We ran r²SCAN+rVV10 on Ru(0001) under 3% of biaxial compression and found that its mean d-band energy of surface-layer Ru relative to the Fermi energy is -1.70 eV.